[r2SCANh] Cd3MgTe4 [I-42m]: computed band gap = 2.09 eV